DFT results

Calculations on rhombohedral lithium strontium magnesium chloride Li2SrMgCl6 (R3) with r²SCAN yield a distance to the next valence band of 0.00 eV.
Calculations on orthorhombic strontium palladium platinum phosphide Sr4Pd5PtP6 (Immm) with r²SCAN yield a mean Bader basin volume (Sr) of 17.2 Å³, a mean Bader basin volume (Pd) of 19.7 Å³, a mean Bader basin volume (Pt) of 20.7 Å³ and a mean Bader basin volume (P) of 19.5 Å³.
With r2SCAN+rVV10 shifted to the HSE06 gap, we obtain for Na3La2NpTe6 (C2/m) a calculated onset above band gap of 0.25 eV, an onset of direct absorption at 10 per μm of 2.55 eV, a direct absorption at 589 nm of 1.7 per μm and an efficiency of an ideal solar cell 0.5 μm thick by direct absorption of 19.5 %.
Calculations on orthorhombic Sc-Ti compound ScTi (Pmmn) with r²SCAN yield a states at the Fermi level of 0.92 per eV per atom.
With r²SCAN, we obtain for tetragonal silver indium fluoride AgIn4F12 (I4/mmm) a colour CIELAB (L*) of 14, a colour CIELAB (a*) of 32, a colour CIELAB (b*) of 17 and a colour CIELAB (C*) of 36.
Calculations on Sr3Rh4Zn2 (C2/m) with r²SCAN yield an energy of formation of -0.38 eV/atom.
With r²SCAN, we obtain for BaTiF6 (Fm-3m) a volume of 22.3 Å³/atom.
With r²SCAN, we obtain for hexagonal Zn (P6_3/mmc) an absorption of a small sphere in water (400 to 700 nm) of 5.2 μm²/μm³ and an absorption of a small sphere in water (700 to 1350 nm) of 3.7 μm²/μm³.
With r²SCAN, we obtain for orthorhombic yttrium gallium tin oxide Y4GaSnO (Cmcm) a states at the Fermi level per eV per atom of its element (Y 4d) of 0.95, a states at the Fermi level per eV per atom of its element (Ga 4s) of 0.011, a states at the Fermi level per eV per atom of its element (Ga 4p) of 0.19, a states at the Fermi level per eV per atom of its element (Sn 5s) of 0.006, a states at the Fermi level per eV per atom of its element (Sn 5p) of 0.088 and a states at the Fermi level per eV per atom of its element (O 2p) of 0.045.
Calculations on orthorhombic chromium manganese boride Cr3Mn3B8 (Pmm2) with r²SCAN yield a volume of 8.1 Å³/atom.
Calculations on rhombohedral bismuth fluoride Bi4F15 (R-3c) with HSE06 yield a calculated band gap of 0.00 eV.
With r²SCAN, we obtain for tetragonal iron iridium gallium silicide Fe4Ir2GaSi (P-4m2) a bulk modulus of 209 GPa.